DFT results

hydroxylated α-cristobalite SiO2(101) (single silanols, 4.9 OH/nm²), C atom (in C4H10AlO; bonded to H, O and 2 C) of the adsorbed product of the step O-H* + AlMe2(OiPr) → O-AlMe(OiPr)* + CH4, 0.61 nm⁻² coverage
functional: PBEsol ΔSCF on r²SCAN+rVV10 geometries
remark: its lab check passed, but had no case like this; the product may have lower forms
C 1s BE (vs. E_vac of the adsorbate-free surface, one-point calibration to experiment): 291.74 eV